First-principles data

In$_{2}$Ni [#140] was studied in PBEsol+SOC (remark: doubtful), where its near-Fermi-level density of states (DOS, window half-width ≈ 0.2 eV) equals 0.445 states/eV per atom.
Within WC, MnLaGe [#129] (remark: doubtful: it includes the strain energy of another functional's geometry) is found to have an E$_{f}$ of -0.44 eV per atom.
Within BEEF-vdW, InAuO$_{2}$ [#166] is found to have a cell volume per atom of 15.6 Å³/atom.
Al$_{3}$Cu [#15] was studied in r²SCAN, where its electron-phonon coupling strength λ equals 0.392 and its 300 K electron mean free path equals 14.71 nm.
HfCd$_{2}$O$_{4}$ [#65] was studied in r²SCAN, where its cell volume per atom equals 13.8 Å³/atom.
Within HSE06+BSE, AgNa2LaI6 [R3] (remark: doubtful) is found to have a lowest direct exciton binding energy of 0.724 eV, a first bright exciton energy E$_{X}$ of 3.282 eV and a BSE refractive index at 589 nm of 2.283.
Within GGA-PBEsol, AlAu [P-3m1] (2 + 2 superlattice) is found to have a near-Fermi-level density of states (DOS, window half-width ≈ 0.4 eV) of 0.364 states/eV per atom, an intraband plasma frequency ω$_{p}$ (isotropic average) of 7.251 eV, a ħω_p,ab of 7.706 eV, an unscreened plasma frequency along c of 6.242 eV, a direction-averaged ρλ of 10.02 10⁻¹⁶ Ω m² and a (ρλ)_ab of 8.487 10⁻¹⁶ Ω m².
Within GGA-PBEsol, Zr$_{2}$BiNaO$_{6}$ [#44] is found to have a lowest ω$_{opt}$(Γ) (< 0 if imaginary) of -33.75 cm^-1, an average ε$_{∞}$ of 5.556 and a directionally averaged long-wavelength refractive index of 2.357.
wurtzite CdO was studied in r²SCAN, where its lowest ω$_{opt}$(Γ) (< 0 if imaginary) equals 58.79 cm^-1.
Within GGA-PBEsol, InZnMoF$_{6}$ [#149] is found to have an E$_{f}$ of -2.06 eV per atom.
Within PET-MAD-S 1.6 (machine-learned potential), ordered In$_{0.2}$Ga$_{0.8}$P$_{0.2}$Sb$_{0.8}$ [#82] is found to have an E$_{f}$ of -0.25 eV per atom.
BaS2 [Immm] (+3.6% biaxial strain in the (010) plane, other dimensions held) was studied in MACE-MPA-0+D3(BJ) (machine-learned potential), where its strain-induced change in total energy equals 17.63 meV/atom and its half-trace of the in-plane stress tensor (compression negative) equals 2.421 GPa.
PdNb$_{2}$ [#69] was studied in r2SCAN+rVV10, where its cell volume per atom equals 16.6 Å³/atom.
Within PBEsol on HSE06 bands+SOC, ordered AlP$_{0.5}$Sb$_{0.5}$ [#115] is found to have a hole mobility in the ab plane at 300 K of 807.6 cm²/(V s), a 300 K average hole mobility in the plane of the applied strain of 631.8 cm²/(V s) and a 300 K hole mobility in the direction normal to the strained plane of 807.6 cm²/(V s).
TiPb$_{2}$SiO$_{6}$ [#123] was studied in GGA-PBEsol, where its polycrystalline transverse sound velocity equals 3.574 km s⁻¹ and its Debye temperature (elastic) equals 529.4 K.
Within r²SCAN, Al$_{3}$Co$_{2}$Ag [#123] (remark: without LO-TO splitting) is found to have a highest optical phonon frequency at Γ of 383 cm^-1.
Within r²SCAN, Sr3CaZn2N3Cl3 [Cm] is found to have an electron effective mass of 0.31 m_e.
Ti$_{2}$YN$_{3}$ [#139] was studied in revTPSS, where its near-Fermi-level density of states (DOS, window half-width ≈ 0.2 eV) equals 0.404 states/eV per atom.
Within GGA-PBEsol, ZrTl$_{2}$F$_{6}$ [#164] (under 5 GPa) is found to have a cell volume per atom of 15.2 Å³/atom.
Within HSE12, Ta3Mo2Co [P4/mmm] is found to have a lowest ω$_{opt}$(Γ) (< 0 if imaginary) of 59.81 cm^-1.
Within rev-vdW-DF2, ordered In$_{0.5}$Al$_{1.5}$NAs [#156] is found to have a cell volume per atom of 17.8 Å³/atom.
Within HSE, Ga$_{2}$ZnMgBa [#119] (under uniaxial strain of +2% in the [110] direction) is found to have a cell volume per atom of 24.4 Å³/atom.
LaCuPdIn [R3m] was studied in GGA-PBEsol, where its Debye temperature (elastic) equals 224.6 K.
CoCuPd8 [Cmmm] (at 9 GPa) was studied in r²SCAN, where its a-axis length equals 3.856 Å, its unit-cell edge length b equals 18.42 Å, its c-axis lattice parameter equals 3.856 Å, its ρ equals 11.81 g/cc, its mean nearest-neighbour distance equals 2.626 Å and its minimum first-shell distance around Pd equals 2.558 Å.
Within MACE-MPA-0 (machine-learned potential), YNi2SiP [I4mm] is found to have a Hill shear modulus of 72.02 GPa, a Young's modulus E in the Hill approximation of 182.3 GPa, a single-crystal elastic constant C11 of 234.0 GPa, a single-crystal elastic constant C12 of 55.10 GPa, a single-crystal elastic constant C13 of 94.89 GPa and a single-crystal elastic constant C33 of 211.2 GPa.
Within GGA-PBEsol, SrAg2Al3 [P6/mmm] is found to have a cell volume per atom of 19.8 Å³/atom.
Within SevenNet-l3i5 (machine-learned potential), K$_{6}$O$_{2}$Se [#162] is found to have a cell volume per atom of 31.7 Å³/atom.
Rh2Sn3Ge [Fmm2] (on the lattice of Rh2InSn3) was studied in PBEsol+DMFT, where its largest local d moment surviving at long times in the paramagnet equals 0.052 μB, its maximum instantaneous local moment of a d shell equals 1.174 μB and its effective mass enhancement equals 1.067.
Within r²SCAN, AgIn$_{3}$Au$_{2}$ [#160] is found to have a ρ of 10.26 g/cc, a mean nearest-neighbour distance of 2.778 Å, an a-axis length of 4.594 Å, a c-axis lattice parameter of 22.49 Å and a ⟨d⟩ from the Ag site to its 4 NNs of 2.841 Å.
AgIrZn2 [I-4m2] was studied in HSE, where its calculated band-gap energy equals 0.00 eV.
Within GGA-PBEsol, Pt$_{3}$V [#221] (under uniaxial strain of +3% in the [001] direction) (remark: without LO-TO splitting) is found to have a highest optical phonon frequency at Γ of 185 cm^-1.
Pt2Zn2Ge [P-3m1] was studied in GGA-PBEsol, where its ρλ figure of merit for c-axis transport equals 15.08 10⁻¹⁶ Ω m².